First-principles data

AlN in the NaCl (B1) structure containing 8.33% indium and 8.33% yttrium on the metal sites, σ = 0, single SQS configuration, Al<sub>40</sub>In<sub>4</sub>Y<sub>4</sub>N<sub>48</sub>
functional: r2SCAN
remark: the same calculation in r2SCAN+rVV10 missed its lab check
energy above the wurtzite phase: 446.3 meV per formula unit

β-Si<sub>3</sub>N<sub>4</sub>(0001), bare and reconstructed, one impact of a neutral 25 eV Ar atom, normally incident, aimed 1.78 Å from N at depth 0.8 Å and 0.46 Å from Si at depth 1.9 Å, substrate temperature 0 K, depths relative to the highest substrate atom, negative above it
functional: r²SCAN molecular dynamics
remark: one trajectory, not a mean
lattice kinetic energy of the slab at time 171 fs: 5.48 eV

slab model of the antipolar orthorhombic Pbca Hf<sub>0.5</sub>Zr<sub>0.5</sub>O<sub>2</sub> (011) surface (free-standing, 3 cation layers), Miller indices referred to a 10.0 × 5.2 × 5.1 Å cell, alternating Hf and Zr planes, clean surface
functional: r²SCAN+rVV10
remark: not checked against measurements; the film left that phase as it relaxed, and what it became depends on the search
half the slab's total excess 2D stress along the 7.29 Å lattice vector (tensile positive): 0.45 N/m
absolute off-diagonal in-plane component of the excess stress tensor per face, with one axis along the 7.29 Å cell edge: 0.01 N/m

the gas-phase ligand exchange ReF6 + SiH2Cl2 → ReHF5 + SiHCl2F
functional: ωB97M-V//ωB97X-D3(BJ)
remark: not checked against measurements; strong spin-orbit coupling is left out
enthalpic barrier at 298 K from infinitely separated reactants along the doublet reaction path: 78.8 kJ/mol

Ta<sub>5</sub>N<sub>6</sub> [P6<sub>3</sub>/mcm], Ir on the Ta site, lowest-energy inequivalent site
functional: r2SCAN
net Bader charge of iridium: 1.03 e
local magnetic moment on Ir: 0 Bohr magnetons
Ω<sub>rel</sub>: 0.1 Å³
shortest Ir-N interatomic distance: 2.14 Å

reactant complex of the gas-phase ligand exchange MoHCp(CO)3 + AlCl3 → MoHCl(CO)3 + AlCpCl2, singlet state
functional: PBE0-D3(BJ)//ωB97X-D3(BJ)
remark: not checked against measurements
enthalpy relative to the separated reactants at 298 K: -71.2 kJ/mol

Sc in place of one Al atom 2.3 Å below the Al-terminated θ-CuAl2(001) surface
functional: rev-vdW-DF2
h_Sc above the clean-surface top atomic plane: -2.23 Å
off-centre displacement of the scandium atom: 0.10 Å
minimum Sc–Cu interatomic distance: 2.67 Å
minimum Sc–Al interatomic distance: 2.87 Å
Bader charge of the scandium atom: 1.29 e
largest atomic displacement in the host lattice: 0.26 Å

non-crystalline In–Ga–Zn oxide with [In]:[Ga]:[Zn] = 3:2:1, Ga atom (bonded to 4 O; 2.94 Å from the defect) at an O vacancy (charge +2; the missing O was bonded to 1 In and 2 Ga; nearest metals Ga at 1.7 Å, In at 2.4 Å, Ga at 2.9 Å, Ga at 3.0 Å and In at 3.4 Å)
functional: HSE06 on r²SCAN geometries
remark: such values missed their lab check; a learned potential made the glass; includes a lasting rearrangement of the glass; the sign means little, as η is near 1
C_Q(⁷¹Ga): -13.3 MHz